According to DFT (PBEsol), C1 Fe2 Sc1 Si1 (space group Cmcm, No. 63) has a B0 of 203 GPa.
At the DFT (PBEsol) level, ordered Cs0.25Rb0.75Hg (space group P1, No. 1) shows a mean atomic volume of 42.2 Å3/atom.
According to HSE06+D3(BJ), P_S (site 1 of 2) in Ga8 S2 Se5 Te1 (space group P1, No. 1) (1 in 4) has a computed maximum gap around the Fermi energy of 1.145 eV and a computed energy gap between occupied and unoccupied states of 0.000 eV.
At the r²SCAN+D4 level, neutral Zn_Al in Al3 In1 O8 Zn2 (space group R-3m, No. 166) (28-atom cell) shows a total spin magnetic moment of the cell of 1 Bohr magnetons and a maximum local spin moment of 0.151 Bohr magnetons.
At the hybrid DFT (HSE06) level, Te_P (site 2 of 3) in In6 N2 P3 Sb1 (space group Pm, No. 6) (1 in 6) shows an electronic density of states near the Fermi level (within about 0.4 eV) of 0.114 states/eV per atom.
At the DFT (PBEsol) level, Mn1 Nb8 (100) (space group I4/mmm, No. 139) (9.7 Å film) shows a work function Φ of 3.79 eV.
At the r²SCAN+SOC level, the (100) surface of Sc3GeN (space group P4/mbm) (6.1 Å film) (remark: doubtful: it includes the strain energy of another functional's geometry) shows an E_surf of 1.41 J/m².
According to vdW-DF-cx, Pb substituting for V in rutile VO2 (space group P42/mnm) (1 in 8) (remark: doubtful: it includes the strain energy of another functional's geometry) has a substitution energy E_sub of 6.14 eV.
According to DFT (PBEsol), Ni substituting for Pd in Pd2TeSe6 (space group P-31m) (1 in 6) has an electronic density of states near the Fermi level (within about 0.4 eV) of 0.489 states/eV per atom.
According to DFT (r2SCAN), Ba1 Ca1 Ge2 Zn2 (11-20) (space group P-3m1, No. 164) (8.7 Å film) has an electron affinity of 3.05 eV.
According to DFT (PBEsol), Nb2 Pd9 Y1 (space group P4/mmm, No. 123) has an electronic density of states near the Fermi level (within about 0.4 eV) of 0.899 states/eV per atom.
According to DFT (r2SCAN), La1 Te4 Y3 (space group Cmmm, No. 65) has an electronic density of states near the Fermi level (within about 0.4 eV) of 0.612 states/eV per atom.
At the PET-OMAD-S+D3(BJ) (machine-learned potential) level, Br2 Cl4 Rb2 Zr1 (space group C2/m, No. 12) (remark: doubtful; without LO-TO splitting) shows a top zone-centre optical mode of 316 cm^-1.
According to PBEsol+DMFT, V3RuCN (space group C2) has a computed VBM–CBM gap of 0.00 eV.
At the PBEsol+DMFT level, Cu1 Ni1 Sc1 (space group Cmcm, No. 63) shows a largest paramagnetic-state d-shell local moment at long times of 0.025 Bohr magnetons, a max. d-shell μ_inst of 0.982 Bohr magnetons and a quasiparticle mass enhancement of 1.070.
At the GFN1-xTB (tight binding) level, neutral V_Si (site 5 of 7) in C1 Ge2 Si7 (space group R3m, No. 160) (30-atom cell) shows an electronic density of states near the Fermi level (within about 0.4 eV) of 0.334 states/eV per atom.
When Ga1 P1 (F-43m) is measured, the band gap is 2.25 eV (p-type). According to DFT (r2SCAN), Ga1 P1 (0001) (space group R-3m, No. 166) (19.1 Å film) has a computed VBM–CBM gap of 0.00 eV.
According to hybrid DFT (HSE06), the (001) surface of RhAg2F8 (space group C2/m) (8.7 Å film) (remark: doubtful) has an electron affinity of 7.57 eV.
At the DFT (r2SCAN) level, Sn4 Sr1 (space group Cmcm, No. 63) shows a ΔHf of -0.29 eV atom⁻¹.
At the DFT (r2SCAN) level, Au_Mg in F6 Mg1 Ti1 (space group R-3, No. 148) (1 in 4) shows a lattice constant a of 5.206 Å, a c of 13.66 Å and an average distance from the dopant site to its 6 nearest neighbors of 2.199 Å.
According to hybrid DFT (HSE06), neutral Cu_As (next to 3 Ca and 6 Cu) in As1 Ca1 Cu1 (space group P31m, No. 157) (27-atom cell, from the pure elements) (remark: doubtful: it includes the strain energy of another functional's geometry) has a ΔEf of 2.73 eV.
According to PBEsol+DMFT, As2 Mg1 Ni4 (001) (space group P4_2/mnm, No. 136) (5.5 Å film) has a largest paramagnetic-state d-shell local moment at long times of 0.136 Bohr magnetons, a max. d-shell μ_inst of 0.995 Bohr magnetons and a quasiparticle mass enhancement of 1.539.
At the DFT (r2SCAN) level, ordered Sr0.5Ca0.5Ag (110) (space group P4/mmm, No. 123) (5.3 Å film) shows a computed VBM–CBM gap of 0.00 eV.
According to DFT (PBEsol), Sn_P in In2 P2 Sr1 (space group R-3m, No. 166) (1 in 14) (remark: doubtful) has a substitution energy E_sub of 1.40 eV.